Calculated properties

At the HSE06 level, Pt on Si's site near the interface of SiO2 on Si0.75Ge0.25(001) strained to Si (3.4 Å into the Si0.75Ge0.25 from interface 1) (remark: one site in one model) shows a defect transition level (0/-1) above E_V of Si₀.₇₅Ge₀.₂₅ of 0.57 eV.